DFT results

BaSr(TeO3)2 [P21], (100) surface by band alignment in G0W0 (on r²SCAN's bands) => G0W0 ionization potential of the most stable surface 7.06 eV, G0W0 electron affinity of the most stable surface 1.08 eV